Simulation summary

Crystal  Case  Method  Remark  F···Zr distance in the product between the atoms meant to bond [Å]  r(C–O) for the newly formed bond, product [Å]
clean m-ZrO2(-111)  ligand transfer O* + COF2 → O-COF* + F*, which hands F to a top Zr atom (originally bonded to 6 O), 1.33 nm² cell  r²SCAN+rVV10  the ligand ends on another atom  4.32  1.26